Calculations on SrMgZn<sub>2</sub>H<sub>7</sub>F (Amm2, no. 38) with DFT-PBEsol yield a frequency of the highest optical mode at Γ in the computed cell of 1600 cm^-1.

Calculations on MnIrPtAu (Pmmm, no. 47) with DFT-r2SCAN (remark: not the ground state) yield an electronic density of states near the Fermi level (within about 0.2 eV) of 0.863 states/eV per atom, a Fermi velocity averaged over the Fermi surface of 3.774 10⁵ m/s, a near-E<sub>F</sub> spin polarization of 23.00 % and a maximum spin magnetic moment on a single atom of 4.098 μB.

Calculations on H<sub>4</sub>PbNCl<sub>3</sub> (R3, no. 146) with DFT-r2SCAN yield an a of 7.530 angstrom, a lattice constant c of 10.76 angstrom, a crystal density of 3.126 g/cm³, a mean NN distance of 1.640 angstrom, a d<sub>min</sub>(N–first shell) of 1.023 angstrom and a longest N bond length in the first coordination shell of 1.032 angstrom.

With DFT-PBEsol, we obtain for PbSiO<sub>4</sub> (C222<sub>1</sub>, no. 20) a Voigt–Reuss–Hill shear modulus of 10.96 GPa, a Young's modulus E in the Hill approximation of 27.00 GPa, a frequency of the highest optical mode at Γ in the computed cell of 972.4 cm^-1, a Poisson's ratio ν<sub>H</sub> in the Hill approximation of 0.232, a polycrystalline longitudinal sound velocity of 2.371 km/s and a transverse sound velocity v<sub>t</sub> of the polycrystalline aggregate of 1.401 km/s.

Calculations on CoCu<sub>2</sub>In (P4/mmm, no. 123) (lattice parameters set to PdCu<sub>2</sub>In values) with DFT-PBEsol yield a Drude plasma frequency for light polarized along c of 2.598 eV, a direction-averaged resistivity scaling figure of merit (ρ<sub>0λ</sub>) of 13.48 10⁻¹⁶ Ω m², a ρλ perpendicular to the c-axis of 11.10 10⁻¹⁶ Ω m² and a ρ<sub>0λ</sub> along c of 23.61 10⁻¹⁶ Ω m².

Calculations on Li<sub>2</sub>GeSSe<sub>2</sub> (Imm2, no. 44) with DFT-HSE06 yield a lowest zone-center optical phonon frequency (negative if imaginary) of 50.15 cm^-1.

Calculations on Hf<sub>4</sub>ZrS<sub>9</sub>Te (P3m1, no. 156) (+3% uniaxial strain parallel to [11-20]) with rVV10 yield a volume per atom of 24.0 Å³ per atom.

With DFT (LDA), we obtain for AgCuMgSnTe<sub>4</sub> (I-4, no. 82) (-2% uniaxial strain parallel to [001]) a volume per atom of 30.4 Å³ per atom.

Calculations on ordered Nb<sub>2</sub>Te<sub>0.75</sub>S<sub>0.25</sub> (I4mm, no. 107) with r²SCAN+D3(BJ) yield a formation energy of -0.45 eV atom⁻¹.

With DFT-PBEsol, we obtain for MgCdZnO<sub>3</sub> (P-3m1, no. 164) (-1% uniaxial strain parallel to [0001]) (remark: without LO-TO splitting) a highest optical phonon frequency at Γ of 588 cm^-1.

Calculations on MnFe3 (Pm-3m) with DFT-PBEsol (remark: doubtful) yield an electronic density of states near the Fermi level (within about 0.4 eV) of 1.548 states/eV per atom, a Voigt–Reuss–Hill shear modulus of 180.2 GPa, a Young's modulus E in the Hill approximation of 455.1 GPa, a frequency of the highest optical mode at Γ in the computed cell of 208.3 cm^-1, an enthalpy of mixing ΔH<sub>mix</sub> with respect to pure Fm-3m iron and Fm-3m manganese of -27.84 meV/atom and a Poisson's ratio ν<sub>H</sub> in the Hill approximation of 0.263.

Calculations on MnCo<sub>3</sub>Ga<sub>4</sub> (P4/mmm, no. 123) (+1% uniaxial strain parallel to [001]) with PET-OMat-S (machine-learned potential) (remark: doubtful: it relaxed to a cell whose proportions differ from the given one's by over 8%) yield a strain energy of 0.270 meV/atom and a uniaxial tensile stress (negative in compression) of 0.721 GPa.

Calculations on Rb<sub>2</sub>NaInF<sub>6</sub> (I4/m, no. 87) with DFT-HSE06 yield a volume per atom of 16.7 Å³ per atom.

Calculations on CaIn2SiGe (C2/m) with DFT-r2SCAN yield a d<sub>min</sub>(Ca–first shell) of 3.086 angstrom and a longest Ca bond length in the first coordination shell of 3.129 angstrom.

Calculations on Cd<sub>3</sub>Hg<sub>3</sub>Se<sub>2</sub>S<sub>4</sub> (Cm, no. 8) with Stillinger-Weber (force field) yield a Voigt–Reuss–Hill shear modulus of 29.28 GPa, a Young's modulus E in the Hill approximation of 75.74 GPa, a frequency of the highest optical mode at Γ in the computed cell of 354.3 cm^-1, a Poisson's ratio ν<sub>H</sub> in the Hill approximation of 0.293, a polycrystalline longitudinal sound velocity of 3.910 km/s and a transverse sound velocity v<sub>t</sub> of the polycrystalline aggregate of 2.115 km/s.

With r²SCAN-L, we obtain for CaAg5 (F-43m) a volume per atom of 20.3 Å³ per atom.

With vdW-DF-cx, we obtain for In<sub>5</sub>PBi<sub>2</sub>Sb<sub>2</sub> (C2/m, no. 12) an electronic density of states near the Fermi level (within about 0.2 eV) of 0.435 states/eV per atom.

Calculations on In<sub>2</sub>AlGaAs<sub>2</sub>Sb<sub>2</sub> (Pm, no. 6) with DFT-HSE06 yield a calculated E<sub>g</sub> of 0.59 eV.

Calculations on cubic Rb<sub>2</sub>GeF<sub>6</sub> with DFT-r2SCAN (remark: doubtful) yield a crystal density of 3.877 g/cm³.

Calculations on RbKAu<sub>2</sub>SeS (Amm2, no. 38) (biaxially strained by +0.5% in the (001) plane) with TPSSh yield a calculated E<sub>g</sub>^dir of 2.907 eV.

Calculations on CoCu<sub>2</sub>Sn<sub>2</sub> (P-6m2, no. 187) with PET-OMat-S (machine-learned potential) (remark: without LO-TO splitting) yield a highest optical phonon frequency at Γ of 249 cm^-1.

With DFT-PBEsol, we obtain for La<sub>2</sub>O<sub>2</sub>Te (I4/mmm, no. 139) (+2.25% uniaxial strain parallel to [110]) a strain energy of 4.171 meV/atom and a uniaxial tensile stress (negative in compression) of 2.820 GPa.

Calculations on MoAu8 (I4/mmm) with OFR2 yield a net spin moment of 0.36 μB/atom.

Calculations on Ba<sub>2</sub>Sb<sub>2</sub>O<sub>7</sub> (Imma, no. 74) (lattice parameters set to Sr<sub>2</sub>Sb<sub>2</sub>O<sub>7</sub> values) with MACE-MPA-0 (machine-learned potential) yield a lowest zone-center optical phonon frequency (negative if imaginary) of 49.25 cm^-1.

Calculations on Pt2MgGa (P4/mmm) (on the lattice of Pt2AgGa) with DFT-HSE06 yield an electronic density of states near the Fermi level (within about 0.2 eV) of 0.196 states/eV per atom and a Fermi velocity averaged over the Fermi surface of 9.978 10⁵ m/s.

With DFT-PBEsol, we obtain for CuY3N2S2 (P-4m2) a volume per atom of 19.8 Å³ per atom.

With DFT (LDA), we obtain for Mg2CdN2 (C2/m) (on the lattice of Mg2ZnN2) a calculated E<sub>g</sub> of 0.78 eV.

Calculations on CsPbBiBr<sub>6</sub> (P312, no. 149) with DFT-HSE06 yield a calculated E<sub>g</sub> of 3.90 eV.

With PET-OMat-S (machine-learned potential), we obtain for ZnAl<sub>4</sub>As<sub>4</sub>Se (R3m, no. 160) a volume per atom of 23.6 Å³ per atom.

Calculations on full-Heusler TiRu<sub>2</sub>Ge (+3.6% shear deformation between [110] and [001]) with DFT-PBEsol yield a lowest zone-center optical phonon frequency (negative if imaginary) of 192.2 cm^-1.

With DFT-PBEsol, we obtain for CdIn<sub>2</sub>SiO<sub>6</sub> (R3, no. 146) ((0001)-plane biaxial strain: +2.25%, cell clamped out of plane) a lowest zone-center optical phonon frequency (negative if imaginary) of 80.98 cm^-1, an average ε<sub>∞</sub> of 4.996 and an orientationally averaged refractive index in the long-wavelength limit of 2.235.

With DFT-PBEsol, we obtain for TiIrMgAl (F-43m, no. 216) a volume per atom of 14.8 Å³ per atom.